r2SCAN meta-GGA run on bromellite (BeO), fluorine-for-oxygen substitution complexed with a lithium-for-beryllium substitution, charge state 0 (remark: such values missed their lab check, which had only other elements) finished: initial-state Be 1s binding-energy shift from the perfect crystal (mean over 3 atoms 2.2 Å from the defect's centre) = 0.67 eV, initial-state Be 1s binding-energy shift from the perfect crystal (mean over 2 atoms 2.8 Å from the defect's centre) = -0.27 eV, initial-state Be 1s binding-energy shift from the perfect crystal (mean over 2 atoms 3.4 Å from the defect's centre) = -0.34 eV